1. LiH2AsO4 (P1): r2SCAN+rVV10 calculated band gap 4.43 eV
2. zinc-blende aluminum phosphide (F-43m): HSE06 calculated band gap 2.29 eV [experiment: band gap = 2.45 eV (300 K)]
3. orthorhombic Ag$_2$CsPS$_4$ (I222): HSE06 calculated band gap 2.45 eV
4. Rb2GeTe5 (I4/mcm): HSE06 calculated band gap 0.76 eV